Formula; Symmetry; System; Functional; Result
hexagonal Ni2Ta3Th; P6/mmm; (20-21)-oriented surface, no spin; DFT-r2SCAN; surface formation energy 2.08 J/m2
perovskite KTaO3(110) deposited on cubic ZrO2(110); -; -; r2SCAN+rVV10 with HSE06 band edges; "valence-band offset (KTaO3 minus ZrO2) -0.607 eV; conduction-band offset (KTaO3 minus ZrO2) -2.17 eV"